binary-encounter-Bethe (BEB) theory on Hartree-Fock orbitals with an ωB97M-V threshold run on gaseous Ru(C6H6)(cod), name: (benzene)(1,5-cyclooctadiene)ruthenium (remark: not checked against measurements; Hartree-Fock's electronic state may differ from DFT's) finished: total electron ionization cross section at 8 eV = 0.346 Å², total electron ionization cross section at 10 eV = 1.45 Å², total electron ionization cross section at 12 eV = 3.42 Å², total electron ionization cross section at 15 eV = 7.50 Å², total electron ionization cross section at 20 eV = 15.4 Å², total electron ionization cross section at 30 eV = 27.1 Å²
HSE06 on r²SCAN geometries run on glassy InGaZnO₄, In atom (bonded to 5 O; 3.73 Å from the defect) at an O vacancy holding two H (charge 0; as two H on metals; the missing O was bonded to 1 In, 1 Ga and 1 Zn; nearest metals Ga at 1.9 Å, Zn at 2.3 Å, In at 2.5 Å, Ga at 2.8 Å and Ga at 3.1 Å) (remark: such values missed their lab check, which had only other elements; a learned potential made the glass; includes a lasting rearrangement of the glass) finished: C_Q (e²qQ/h) of ¹¹⁵In = 252 MHz
rev-vdW-DF2 run on single W-for-Nb substitution 4.1 Å under the terminating Si plane of NbSi₂(101̄2) (remark: this method missed its lab check on pure metals) finished: E_sub (W replacing Nb, solid W and Nb as references) = 0.75 eV
r²SCAN+rVV10 run on bare Mo(110) surface, reaction Ru(tmm)(CO)3 → C7H5O3Ru* + H* (by C-H scission; Ru(tmm)(CO)3 = tricarbonyl(trimethylenemethane)ruthenium) at a full inhibitor layer of pyridine (bound by pyridine → C5H4N* + ½ H2; 4.6 per nm²), less one molecule per cell,, 1.54 nm² periodic slab model (remark: the inhibitors move aside, over an unknown barrier) finished: Bader atomic charge of the Mo atom taking part in the reaction, at the transition state = 0.49 e, Bader atomic charge of the C atom taking part in the reaction, at the transition state = -0.49 e, Bader atomic charge of the H atom taking part in the reaction, at the transition state = -0.16 e
RPBE//rev-vdW-DF2 run on reaction Al(CH3CH(CH2)CH3)2(acac)* → Al(CH3CH(CH2)CH3)2* + acac* on Al-terminated RuAl(100), acac: acetylacetonate (remark: a lower path, on which other bonds change too, may exist; a much lower path may exist; no saddle, and the path may rise further) finished: peak energy of the proposed reaction pathway with respect to the adsorbed reactant = 2.24 eV, maximum energy along the proposed reaction path, relative to the gas-phase reactant = 1.55 eV
DFT (r2SCAN) run on V_OH defect (one H inside an O vacancy) in a-In-Ga-Zn-O with In:Ga:Zn = 2:1:3, at EF = E_CBM, against ½O₂ and ½H₂ (remark: a learned potential made the glass; not checked against measurements) finished: standard deviation of the site-dependent formation energy for the charge state q = +1 = 0.37 eV
r²SCAN+rVV10 run on bare Ru(0001) surface, FC6H4NH2 adsorbed, 1.01 nm² periodic slab model finished: adsorption energy for molecular (undissociated) adsorption, negative if favourable = -3.35 eV
rev-vdW-DF2 run on monoclinic ZrO₂ in P2₁/c, no. 14 finished: energy change on transforming this structure into a Pnma polymorph = 0.027 eV atom⁻¹, energy change on transforming this structure into a Pbca polymorph = 0.009 eV atom⁻¹
DFT (r2SCAN) run on substitutional N on the O site in amorphous In-Ga-O (In:Ga = 1:2), O site with Ga–O = 1.83 Å and In–O = 2.06, 2.15 Å before defect formation (remark: a learned potential made the glass; not checked against measurements, and a related check on crystals missed; a single hole may be bound too weakly; one site in one model) finished: defect correlation energy U_eff = -0.95 eV
RPBE on rescaled r²SCAN geometries run on Ir in Fm-3m, free-standing 0.65 nm diameter [100] nanowire, 9 atoms per repeat (remark: not checked against measurements) finished: formation energy per atom relative to the parent bulk crystal at 0 K = 1.657 eV atom⁻¹, surface excess energy based on nominal area at 0 K = 2.97 J m⁻²
LAK on r²SCAN geometries run on amorphous phase of In-Ga-Zn-O with 3:1:1 cation stoichiometry, O atom (bonded to 2 In and 2 Zn; 3.37 Å from the defect) at interstitial H (charge +1; as a hydroxyl; nearest metals In at 2.4 Å, In at 2.8 Å, Zn at 2.8 Å, In at 2.8 Å and In at 2.9 Å) (remark: such values missed their lab check; a learned potential made the glass) finished: nuclear quadrupole coupling constant C_Q of ¹⁷O = -3.22 MHz
DFT (r2SCAN) run on amorphous In-Ga mixed oxide with a molar In-to-Ga ratio of 1:5, Ga atom (bonded to 4 O; 3.94 Å from the defect) at an O vacancy holding one H (charge +1; as H on metal; the missing O was bonded to 1 In and 3 Ga; nearest metals Ga at 2.0 Å, In at 2.3 Å, Ga at 2.4 Å, Ga at 2.9 Å and In at 3.6 Å) (remark: such values missed their lab check; a learned potential made the glass) finished: ⁷¹Ga quadrupolar coupling constant C_Q = 24.4 MHz, asymmetry ηQ of the quadrupole coupling tensor = 0.28